Simulation summary

1. ErBi/O-terminated diamond(110) Schottky contact: r²SCAN with HSE06 band edges (remark: this method failed its lab check; 4f levels left out) n-SBH 3.12 eV, p-SBH 2.17 eV
2. BaTiF6(10-10) contacted by Nb2Se3(10-1): r²SCAN+rVV10 with HSE06 band edges (remark: this method failed a lab check: a barrier's change between two metals on one substrate) n-SBH 0.64 eV, p-SBH 6.00 eV
3. 4H-SiC channel with an a-Hf2Ta2O9 dielectric: r²SCAN with hybrid band edges (remark: a learned potential made the glass; this method failed a lab check: barrier for electrons) conduction band discontinuity (barrier for electrons) 0.532 eV
4. Hf5Si3 on Si(111), with segregated Zn: r²SCAN with HSE06 band edges (remark: this method failed its lab check) n-SBH 0.38 eV, p-SBH 0.74 eV